DFT results

* TiS in P6_3/mmc: DFT-HSE06 (remark: without LO-TO splitting) top optical phonon 355 cm⁻¹